We ran r2SCAN + one-dimensional multiphonon theory with HSE06 coupling on Si-site vanadium adjacent to a H interstitial defect in 4H-silicon carbide (on the quasi-cubic site of Si, net spin 1 μB at charge -1 and 2 μB at charge -2) (remark: such values missed their lab check badly, and real capture can be far faster) and found that its electron capture cross section by direct multiphonon emission at 300 K for the defect in charge state -1 is 9.1e-18 cm².